First-principles data

cubic barium aluminum niobate (Fm-3m) by GGA-PBEsol => density ρ 6.461 g/cc, average nearest-neighbor distance 2.144 Å, a-axis length 7.960 Å, mean bond length between the Al site and its 6 nearest neighbours 1.972 Å
LiRhSc2 (Fm-3m) by PET-OMAD-S (machine-learned potential) => bulk modulus B 88 GPa
AgCu3O2 (R-3m) by GGA-PBEsol => volume 14 Å^3/atom
monoclinic BiSbTe3 (C2/m) by LDA (remark: doubtful: it includes the strain energy of another functional's geometry) => ΔH_f -0.1 eV/atom
Sr2ZrPbO6 (P4/mmm) by GGA-PBE => conduction-band effective mass 0.21 m_e
alpha-cesium perrhenate (I4_1/amd) by LDA (remark: doubtful: it includes the strain energy of another functional's geometry) => ΔH_f -2.2 eV/atom [expt.: CsReO4 (Pnma): formation enthalpy -1076 kJ/mol (298 K)]
cubic Co3HgC (cobalt mercury carbide) (Pm-3m) by MACE-MPA-0 (machine-learned potential) => ΔH_f 0.2 eV/atom
rhombohedral InGaAl3As5 (indium gallium aluminum arsenide) (R3m), -0.75% biaxial strain in the (0001) plane by HSEsol => theoretical lowest direct bandgap 1.071 eV
orthorhombic CuFeCl4 (copper iron chloride) (Cmmm) by GGA-PBEsol => net magnetic moment μ 0.7 μB per atom
Ag2Nb3S6Te (Amm2), -3% biaxial strain in the (001) plane by r²SCAN => a-axis length 7.975 Å, lattice parameter b 9.673 Å, c-axis lattice parameter 5.885 Å, density ρ 5.958 g/cc, average nearest-neighbor distance 2.451 Å, smallest first-neighbour distance of silver 2.470 Å
orthorhombic In2GaSb2As (Imm2) by LDA (remark: without LO-TO splitting) => maximum zone-center phonon frequency (no LO-TO splitting) 225 cm⁻¹
tetragonal Ba2NbZrO6 (barium niobium zirconium oxide) (P4/mmm), -4.5% biaxial strain in the (100) plane by GGA-PBE (remark: doubtful: it includes the strain energy of another functional's geometry) => strain energy E_s 108.2 meV per atom
tetragonal CoPdSi4 (cobalt palladium silicide) (P4/mmm) by GGA-PBEsol => volume 14 Å^3/atom
rhombohedral Sc2In2AlN5 (scandium indium aluminum nitride) (R3m), +2.4% biaxial strain in the (0001) plane, other dimensions held by GGA-PBEsol => theoretical lowest direct bandgap 1.599 eV
Sc2PbZrO6 (Pmn21), +4.5% uniaxial strain along [100] by GGA-PBE => hole effective mass m_h* harmonically averaged over directions 2.362 m_e, strain energy E_s 10.73 meV per atom, uniaxial tensile stress (negative in compression) 5.923 GPa
GeGaSbSe4 (I-4m2) by MACE-MPA-0 (machine-learned potential) => softest optical mode frequency at q = 0 (negative if unstable) -77.09 cm⁻¹